DFT results

Task: estimate the HSE06 on r2SCAN geometries result for an In atom (bonded to 6 O; 2.90 Å from the defect) at interstitial H (charge +1; as a hydroxyl; nearest metals Zn at 2.2 Å, In at 2.6 Å, In at 2.7 Å, In at 2.7 Å and In at 2.9 Å) in amorphous oxide of In and Zn in the atomic ratio 1:1 (remark: such values missed their lab check, which had only other elements; a learned potential made the glass; the sign means little, as η is near 1).
Answer: ¹¹⁵In quadrupolar coupling constant C_Q 118 MHz

Task: estimate the LAK on r2SCAN geometries result for an In atom (bonded to 5 O and 1 H; to 6 O without the defect; 1.97 Å from the defect) at an O vacancy holding one H (charge +1; as H on metal; the missing O was bonded to 4 In; nearest metals In at 2.2 Å, In at 2.2 Å, In at 2.5 Å, In at 2.6 Å and Ga at 3.6 Å) in amorphous In-Ga oxide (In:Ga = 2:1) (remark: such values missed their lab check, which had only other elements; a learned potential made the glass).
Answer: ¹¹⁵In quadrupolar coupling constant C_Q -95 MHz

Q: What does LAK on r2SCAN geometries give for an In atom (bonded to 5 O; 3.99 Å from the defect) at an O vacancy (charge 0; the missing O was bonded to 2 In and 1 Ga; nearest metals Ga at 1.5 Å, In at 1.8 Å, In at 2.3 Å, Ga at 3.4 Å and Ga at 3.4 Å) in amorphous oxide of In and Ga in the atomic ratio 1:2 (remark: such values missed their lab check, which had only other elements; a learned potential made the glass)?
A: The ¹¹⁵In quadrupolar coupling constant C_Q is 158 MHz.

Q: What does HSE06 on r2SCAN geometries give for an In atom (bonded to 5 O; 3.38 Å from the defect) at an O vacancy holding two H (charge 0; as two H on metals; the missing O was bonded to 4 In; nearest metals In at 2.2 Å, In at 2.2 Å, In at 2.2 Å, In at 2.4 Å and In at 3.7 Å) in amorphous In-Ga oxide (In:Ga = 3:1) (remark: such values missed their lab check, which had only other elements; a learned potential made the glass)?
A: The ¹¹⁵In quadrupolar coupling constant C_Q is 220 MHz.

Q: What does HSE06 on r2SCAN geometries give for an In atom (bonded to 5 O; to 6 O without the defect; 2.31 Å from the defect) at an O vacancy (charge +2; the missing O was bonded to 3 In and 1 Zn; nearest metals In at 2.3 Å, In at 2.5 Å, In at 2.6 Å, In at 2.8 Å and Zn at 2.9 Å) in amorphous oxide of In and Zn in the atomic ratio 2:1 (remark: such values missed their lab check, which had only other elements; a learned potential made the glass; includes a lasting rearrangement of the glass)?
A: The ¹¹⁵In quadrupolar coupling constant C_Q is -158 MHz.

Q: What does LAK on r2SCAN geometries give for an In atom (bonded to 6 O; 3.97 Å from the defect) at an O vacancy (charge 0; the missing O was bonded to 4 In; nearest metals In at 1.9 Å, In at 2.3 Å, In at 2.6 Å, In at 2.6 Å and In at 2.8 Å) in In-Ga-Zn oxide (amorphous, 3:1:1 metal atomic ratio) (remark: such values missed their lab check, which had only other elements; a learned potential made the glass; it may ionize in a larger cell)?
A: The ¹¹⁵In quadrupolar coupling constant C_Q is -176 MHz.

Q: What does r2SCAN with semicore states give for an In atom (bonded to 6 O at 2.17 to 2.49 Å) in amorphous oxide of In and Zn in the atomic ratio 5:1 (quenched, defect-free, sample ID 3) (remark: such values missed their lab check, which had only other elements; a learned potential made the glass)?
A: The ¹¹⁵In quadrupolar coupling constant C_Q is 225 MHz.

Q: What does HSE06 on r2SCAN geometries give for an In atom (bonded to 6 O; 3.47 Å from the defect) at interstitial H (charge -1; as H on metal; nearest metals In at 1.8 Å, In at 2.2 Å, Zn at 2.8 Å, In at 3.2 Å and Ga at 3.4 Å) in In-Ga-Zn oxide (amorphous, 3:2:1 metal atomic ratio) (remark: such values missed their lab check, which had only other elements; a learned potential made the glass; usually not the lowest form at this charge)?
A: The ¹¹⁵In quadrupolar coupling constant C_Q is 264 MHz.

Task: estimate the HSE06 on r2SCAN geometries result for an In atom (neighbours O at 2.14, 2.15, 2.16, 2.18 and 2.34 Å; H at 1.96 Å; nearest metal In at 3.25 Å; 1.96 Å from the defect) at an O vacancy holding two H (charge +2; as one H on metal and a hydroxyl; the missing O was bonded to 4 In; nearest metals In at 2.1 Å, In at 2.1 Å, In at 2.4 Å, In at 2.6 Å and In at 3.5 Å) in amorphous In2O3 (a-In2O3) (remark: such values missed their lab check, which had only other elements; a learned potential made the glass).
Answer: ¹¹⁵In quadrupolar coupling constant C_Q 144 MHz and quadrupolar asymmetry parameter η_Q 0.51

Q: What does LAK on r2SCAN geometries give for an In atom (bonded to 6 O at 2.09 to 2.29 Å) in amorphous oxide of In and Ga in the atomic ratio 1:1 (quenched, defect-free, sample ID 8) (remark: such values missed their lab check, which had only other elements; a learned potential made the glass)?
A: The ¹¹⁵In quadrupolar coupling constant C_Q is -135 MHz.

Task: estimate the LAK on r2SCAN geometries result for an In atom (bonded to 5 O at 2.05 to 2.41 Å) in In-Ga-Zn oxide (amorphous, 2:3:1 metal atomic ratio) (quenched, defect-free, sample ID 5) (remark: such values missed their lab check, which had only other elements; a learned potential made the glass).
Answer: ¹¹⁵In quadrupolar coupling constant C_Q -206 MHz

Task: estimate the LAK on r2SCAN geometries result for an In atom (bonded to 5 O at 2.05 to 2.28 Å) in amorphous In-Ga-Zn oxide (In:Ga:Zn = 5:1:3) (defect-free, quenched sample 6) (remark: such values missed their lab check, which had only other elements; a learned potential made the glass).
Answer: ¹¹⁵In quadrupolar coupling constant C_Q -349 MHz

Q: What does LAK on r2SCAN geometries give for an In atom (bonded to 6 O; 3.94 Å from the defect) at an O vacancy holding one H (charge -1; as H on metal; the missing O was bonded to 1 In and 3 Zn; nearest metals Zn at 1.9 Å, Zn at 2.0 Å, Zn at 2.1 Å, In at 2.6 Å and Zn at 3.1 Å) in amorphous oxide of In and Zn in the atomic ratio 1:5 (remark: such values missed their lab check, which had only other elements; a learned potential made the glass; metals trap two of the electrons, and in HSE06 such forms are almost never as stable as charge +1)?
A: The ¹¹⁵In quadrupolar coupling constant C_Q is 200 MHz.

Task: estimate the LAK on r2SCAN geometries result for an In atom (bonded to 5 O at 2.03 to 2.21 Å) in In-Ga-Zn oxide (amorphous, 2:1:2 metal atomic ratio) (quenched, defect-free, sample ID 5) (remark: such values missed their lab check, which had only other elements; a learned potential made the glass).
Answer: ¹¹⁵In quadrupolar coupling constant C_Q 224 MHz

Q: What does HSE06 on r2SCAN geometries give for an In atom (bonded to 6 O; 3.88 Å from the defect) at an O vacancy holding two H (charge +2; as one H on metal and a hydroxyl; the missing O was bonded to 2 In and 2 Zn; nearest metals In at 2.1 Å, In at 2.2 Å, Zn at 2.6 Å, Zn at 3.1 Å and Zn at 3.2 Å) in In-Ga-Zn oxide (amorphous, 2:1:3 metal atomic ratio) (remark: such values missed their lab check, which had only other elements; a learned potential made the glass)?
A: The ¹¹⁵In quadrupolar coupling constant C_Q is 176 MHz.

Task: estimate the HSE06 on r2SCAN geometries result for an In atom (bonded to 6 O; 3.90 Å from the defect) at an O vacancy (charge 0; the missing O was bonded to 1 In and 2 Ga; nearest metals Ga at 1.5 Å, Ga at 1.6 Å, In at 2.3 Å, Zn at 2.9 Å and Zn at 2.9 Å) in amorphous In-Ga-Zn oxide (In:Ga:Zn = 1:2:1) (remark: such values missed their lab check, which had only other elements; a learned potential made the glass).
Answer: ¹¹⁵In quadrupolar coupling constant C_Q 131 MHz

Task: estimate the LAK on r2SCAN geometries result for an In atom (bonded to 5 O; 3.24 Å from the defect) at interstitial H (charge +1; as a hydroxyl; nearest metals Ga at 2.3 Å, Ga at 2.6 Å, In at 2.7 Å, Zn at 3.2 Å and In at 3.2 Å) in In-Ga-Zn oxide (amorphous, 4:1:1 metal atomic ratio) (remark: such values missed their lab check, which had only other elements; a learned potential made the glass).
Answer: ¹¹⁵In quadrupolar coupling constant C_Q 114 MHz

Q: What does r2SCAN meta-GGA give for an In atom (bonded to 5 O; 3.58 Å from the defect) at an O vacancy with one H 3.3 Å away (charge -1; as H on metal; the missing O was bonded to 2 Ga and 1 Zn; the metals nearest to the vacant site are Ga at 1.6 Å, In at 2.0 Å, Ga at 2.2 Å, Zn at 3.3 Å and In at 3.7 Å) in In-Ga-Zn oxide (amorphous, 10:1:1 metal atomic ratio) (remark: such values missed their lab check, which had only other elements; a learned potential made the glass; it may ionize in a larger cell; metals trap two of the electrons, and in HSE06 such forms are almost never as stable as charge +1; includes a lasting rearrangement of the glass)?
A: The ¹¹⁵In quadrupolar coupling constant C_Q is 90 MHz and the quadrupolar asymmetry parameter η_Q is 0.87.

Task: estimate the LAK on r2SCAN geometries result for an In atom (bonded to 5 O at 2.07 to 2.29 Å) in In-Ga-Zn oxide (amorphous, 5:1:6 metal atomic ratio) (quenched, defect-free, sample ID 5) (remark: such values missed their lab check, which had only other elements; a learned potential made the glass).
Answer: ¹¹⁵In quadrupolar coupling constant C_Q -241 MHz